Calculated properties

an O vacancy near the interface of amorphous Al2O3 on amorphous InGaZnO4, 6.6 Å into the amorphous InGaZnO4 from interface 2, at a site bonded to 2 Ga + 1 In + 1 Zn
functional: HSE
remark: one site in one model; shallow levels aren't counted; includes a wider rearrangement of the stack; a lower structure may be missing
stable charge state q at E_F = E_V (amorphous InGaZnO4): 2 e
stable charge state with the Fermi level at the conduction band minimum of a-InGaZnO4: 0.00 e

an O vacancy with added N near the interface of amorphous SiO2 on amorphous InGaZnO4 (model 2), 6.6 Å into the amorphous InGaZnO4 from interface 1
functional: r²SCAN
remark: one site in one model; shallow levels aren't counted; includes a wider rearrangement of the stack
stable charge state q at E_F = E_V (amorphous InGaZnO4): 4 e
stable charge state with the Fermi level at the conduction band minimum of a-InGaZnO4: -1 e